Calculations on tetragonal Nb₂MoHfGe₂ in I4mm, #107 with PET-MAD-S 1.6 (machine-learned potential) (remark: doubtful: the cell is unstable against strain in DFT) yield an elastic constant C11 of 155.7 GPa, an elastic constant C12 of 198.2 GPa, an elastic constant C13 of 104.0 GPa, an elastic constant C33 of 329.3 GPa and an elastic constant C44 of 54.07 GPa.
With PET-OMat-S (machine-learned potential), we obtain for TiNb2Mo in F-43m an elastic constant C11 of 215.3 GPa, an elastic constant C12 of 142.2 GPa and an elastic constant C44 of -2.91 GPa.
Calculations on tetragonal CuRhZn₂ in P4mm, #99 with PET-OMat-S (machine-learned potential) yield an elastic constant C11 of 119.3 GPa, an elastic constant C12 of 127.1 GPa, an elastic constant C13 of 112.4 GPa, an elastic constant C33 of 188.2 GPa and an elastic constant C44 of 57.93 GPa.
Calculations on tetragonal SnZn₂CaSi in I4̄m2, #119 with SevenNet-0 (machine-learned potential) (remark: doubtful: the cell is unstable against strain in DFT) yield an elastic constant C11 of 60.92 GPa, an elastic constant C12 of 67.20 GPa, an elastic constant C13 of 58.95 GPa, an elastic constant C33 of 92.66 GPa and an elastic constant C44 of 4.16 GPa.
Calculations on tetragonal AuRuMo in I4mm, #107 with DFT-PBEsol (remark: doubtful: the cell is unstable against strain in DFT) yield an elastic constant C11 of 228.7 GPa, an elastic constant C12 of 322.2 GPa, an elastic constant C13 of 178.5 GPa, an elastic constant C33 of 319.6 GPa and an elastic constant C44 of 115.0 GPa.
With DFT-PBEsol, we obtain for tetragonal Ti₄C₃N in P4/mmm, #123 (remark: doubtful: two programs disagree under PBEsol) an elastic constant C11 of 534.2 GPa and an elastic constant C33 of 561.6 GPa.
Calculations on rhombohedral TlHCl₂ in R3̄m, #166 with PET-MAD-S 1.6 (machine-learned potential) yield an elastic constant C11 of 16.86 GPa, an elastic constant C12 of 13.29 GPa, an elastic constant C13 of 13.91 GPa, an elastic constant C33 of 21.08 GPa and an elastic constant C44 of -0.13 GPa.
With DFT-PBEsol, we obtain for KTl2AlF6 in Fm-3m (remark: doubtful: the cell is unstable against strain in DFT) an elastic constant C11 of 93.67 GPa, an elastic constant C12 of 24.48 GPa and an elastic constant C44 of -6.09 GPa.
Calculations on cubic CuSrP in F4̄3m, #216 with MACE-MPA-0+D3(BJ) (machine-learned potential) (remark: doubtful: the cell is unstable against strain in DFT) yield an elastic constant C11 of 97.17 GPa, an elastic constant C12 of 39.17 GPa and an elastic constant C44 of -66.44 GPa.
With SevenNet-0 (machine-learned potential), we obtain for tetragonal Ga₂Sr₃S₆ in I4/mmm, #139 an elastic constant C11 of 58.72 GPa, an elastic constant C12 of 62.37 GPa, an elastic constant C13 of 30.96 GPa, an elastic constant C33 of 95.35 GPa and an elastic constant C44 of 17.53 GPa.
With DFT-PBEsol, we obtain for LaTi2In3 in P4/mmm (remark: doubtful: the cell is unstable against strain in DFT) an elastic constant C11 of 52.95 GPa, an elastic constant C12 of 103.9 GPa, an elastic constant C13 of 65.20 GPa, an elastic constant C33 of 104.7 GPa and an elastic constant C44 of 56.20 GPa.
With PET-OMAD-S (machine-learned potential), we obtain for HfNbZn2 in Fm-3m (remark: doubtful: the cell is unstable against strain in DFT) an elastic constant C11 of 129.7 GPa, an elastic constant C12 of 139.8 GPa and an elastic constant C44 of 74.52 GPa.
Calculations on tetragonal GaAgZn₂ in P4/mmm, #123 with DFT-PBEsol (remark: doubtful: the cell is unstable against strain in DFT) yield an elastic constant C11 of 134.1 GPa, an elastic constant C12 of 62.31 GPa, an elastic constant C13 of 63.95 GPa, an elastic constant C33 of 130.8 GPa and an elastic constant C44 of -24.30 GPa.
With SevenNet-l3i5 (machine-learned potential), we obtain for trigonal Ta₈Si₃C in P3̄m1, #164 an elastic constant C11 of 202.5 GPa, an elastic constant C12 of 130.5 GPa, an elastic constant C13 of 190.3 GPa, an elastic constant C33 of 237.8 GPa, an elastic constant C44 of 70.14 GPa and a highest zone-centre vibration of the computed cell of 476.2 cm⁻¹.
Calculations on tetragonal IrTi₂ in I4/mcm, #140 with DFT-HSE06 (remark: doubtful: the cell is unstable against strain in DFT) yield an elastic constant C11 of 197.6 GPa, an elastic constant C12 of 228.9 GPa, an elastic constant C13 of 93.36 GPa, an elastic constant C33 of 350.7 GPa and an elastic constant C44 of 59.98 GPa.
Calculations on Ra2SeF2 in I4/mmm with PET-MAD-S 1.6 (machine-learned potential) yield an elastic constant C11 of 55.42 GPa, an elastic constant C12 of 14.69 GPa, an elastic constant C13 of 20.60 GPa, an elastic constant C33 of 60.89 GPa and an elastic constant C44 of -0.32 GPa.